Calculated properties

Calculations on a pair made of an O vacancy and La incorporated on the Zr sublattice (V_O–La_Zr) in hafnium zirconium oxide (HfZrO4) in Pc (on the O site with 1 Hf + 2 Zr neighbours at a mean 2.11 Å, net spin 0 μB at charge +1 and 1 μB at charge 0) with DFT-r2SCAN (remark: the host also self-traps holes; such values missed their lab check) yield an emission linewidth at 0 K for hole capture by the 0 charge state of 0.49 eV.

Calculations on Pd incorporated on the Ga sublattice (Pd_Ga) in CuAu-type As2GaIn (an ordered alloy, in its lowest form at each charge) with DFT-HSE06 (remark: the spin is unsure; not checked against measurements) yield a Fermi level above E_V at which the stable charge state changes between 0 and -1, for a hydrostatic volume change of -1.5% of 0.346 eV, a Fermi level above E_V at which the stable charge state changes between 0 and -1, for a hydrostatic volume change of +1.5% of 0.347 eV, a thermodynamic transition level ε(0/-1) relative to the valence band maximum under -2% biaxial strain in the (001) plane of 0.351 eV, a thermodynamic transition level ε(0/-1) relative to the valence band maximum under +2% biaxial strain in the (001) plane of 0.310 eV, a Fermi level above E_V at which the stable charge state changes between 0 and -1, for the lowest-energy defect orientation at -1% strain under uniaxial stress along [100], indexed on the tetragonal cell of 0.345 eV and a Fermi level above E_V at which the stable charge state changes between 0 and -1, for the lowest-energy defect orientation at +1% strain under uniaxial stress along [100], indexed on the tetragonal cell of 0.344 eV.